Simulation summary

At the WC level, ordered Sc0.5In0.5N in R-3m shows an electron effective mass of 0.66 m_e.

At the r2SCAN level, Rb2NaV3F12 in R-3m shows a magnetic moment of 0.33 μB/atom.

According to PBE, ordered In0.5Al0.25Ga0.25N in P3m1 (+1.6% [11-20] uniaxial strain) has an electron effective mass of 0.10 m_e.

At the LDA level, ordered Sn0.25Si0.75O2 in R3m (7.5 GPa) shows a lattice constant a of 5.294 Å, a lattice constant c of 27.04 Å, a density of 2.512 g/cm³, a mean distance to the nearest neighbour of 1.600 Å, a shortest distance from O to its first shell of neighbours of 1.560 Å and a longest distance from O to its first shell of neighbours of 1.603 Å.

At the PBEsol level, KLaCr2O6 in P4/mmm (8 GPa) shows a calculated band gap of 0.00 eV.

According to PBE+D2, delta-MoN in P63mc has a density of states within about 0.4 eV of the Fermi level of 0.402 states/eV per atom.

According to PET-MAD-S 1.6 (machine-learned potential), Nb6AlSiC4 in P-6m2 has a volume of 13.3 Å³/atom.

At the PBEsol level, IrNi5Cu2Al8 in Cmmm shows a longest distance from Ni to its first shell of neighbours of 2.523 Å.

At the GFN1-xTB (tight binding) level, InB4P5 in Cm shows a volume of 14.3 Å³/atom.

At the LDA level, HgZnSSe in R3m (-1.2% uniaxial strain along [0001]) shows a calculated band gap of 0.00 eV.

At the PBEsol level, K5PS4Cl2 in Amm2 shows a static dielectric constant of 6.3.

According to r2SCAN, Sr2TiRuO6 in I4/m (biaxial ε∥ = +2.4%, (001) plane) has a magnetic moment of 0.20 μB/atom.

According to PBE, LaLuAl2O6 in P-3m1 (remark: doubtful) has a hole mass (harmonic mean over directions) of 1.764 m_e.

At the PET-OMat-S+D3(BJ) (machine-learned potential) level, Ga3PAs2 in Cc shows a volume of 22.0 Å³/atom.

According to PBEsol, MoAl12 in Im-3 (+0.75% [110]/[001] shear strain) has a density of states within about 0.4 eV of the Fermi level of 0.321 states/eV per atom, an energy relative to the unstrained cell of 0.143 meV/atom and a shear stress of 0.399 GPa.

At the SevenNet-0 (machine-learned potential) level, RbCuVN2 in P-4m2 shows a volume of 16.2 Å³/atom.

Measurements on VMn2Al (Fm-3m) find a saturation moment per atom of 0.5 μB (L2_1 Heusler). According to LDA, Heusler VMn2Al has a magnetic moment of 0.46 μB/atom.

According to r2SCAN, TiW in Cmmm has a density of states within about 0.2 eV of the Fermi level of 1.313 states/eV per atom and a mean Fermi velocity of 4.210 10⁵ m/s.

At the HSE06@PBE level, MgHgAs2O7 in C2 shows a calculated band gap of 3.27 eV.

At the SevenNet-l3i5 (machine-learned potential) level, MgLu2TiO6 in P4/mmm shows a lowest optical phonon at the zone centre (negative if imaginary) of -209.2 cm⁻¹.

At the PBEsol level, MnFePtNi9 in P4mm (+1.5% [001]/[110] shear strain) shows a magnetic moment of 0.98 μB/atom.

At the PBEsol+D3(BJ) level, InAlPAs in R3m (+3% biaxial strain in the (0001) plane) shows an energy relative to the unstrained cell of 18.49 meV/atom and a mean in-plane stress, positive in tension of 4.085 GPa.

At the LDA level, HfCu2Al in P4mm (constrained to the TiCu2Al lattice) shows a calculated band gap of 0.00 eV.

According to PBEsol, TiIrSi4 in R-3m has a volume of 15.5 Å³/atom.

According to PBE, Pb2FeNbO6 in P4/mmm (biaxial ε∥ = -1.2%, (001) plane) (remark: not the ground state) has a magnetic moment of 0.40 μB/atom.

According to PBEsol, rutile PdF2 in P42/mnm has a density of states at the Fermi level of 0.773 states/eV per atom.

According to optB88-vdW, SbTaCl8 in Cmmm (1.5 GPa) has an electron effective mass of 0.54 m_e.

According to MACE-MPA-0 (machine-learned potential), ordered Ga0.5Al0.5P0.25As0.75 in Cm (ε = +2% along [100], all other strain components zero) has an energy relative to the unstrained cell of 4.007 meV/atom and a uniaxial stress, positive in tension of 2.765 GPa.

According to PBE, Pt4Zn3Ga3 in P2/m has a volume of 16.7 Å³/atom.

At the LDA level, Sn2GeSi in R3m (-2% uniaxial strain along [0001]) shows a density of states within about 0.2 eV of the Fermi level of 0.180 states/eV per atom, an energy relative to the unstrained cell of 3.555 meV/atom and a uniaxial stress, positive in tension of -1.927 GPa.

According to MACE-MPA-0 (machine-learned potential), La3NaAu2O6 in C2/m (remark: without LO-TO splitting) has a highest zone-center phonon of 552 cm-1.

According to PBEsol, LiGa2 in P6/mmm has a formation energy of -0.25 eV/atom.